Calculated properties

When Ca on Al's site next to Sc on Al's site in wurtzite AlN (P63mc) (charge +1, spin 1, about Cs symmetry, nucleus: Al with 4 N at 1.86 to 1.90 Å, 1.9 Å from the atom with the most spin, mean of 2 alike) is calculated with DD-PBE0 on HSE06 geometries (remark: the isotropic part lacks core polarization), the isotropic ²⁷Al hyperfine coupling a is -12.5 MHz and the axial ²⁷Al hyperfine coupling b (A∥ = a + 2b) is 0.46 MHz. When the Ni interstitial (Niᵢ) in alpha-aluminium oxide (R3̄c, No. 167) (charge +1, spin 1/2, about Ci symmetry, nucleus: Al with 6 O at 1.83 to 2.03 Å, 2.81 Å from the atom with the most spin, mean of 2 alike) is calculated with r2SCAN on HSE06 geometries (remark: the isotropic part lacks core polarization), the isotropic ²⁷Al hyperfine coupling a is -1.28 MHz and the axial ²⁷Al hyperfine coupling b (A∥ = a + 2b) is 0.84 MHz.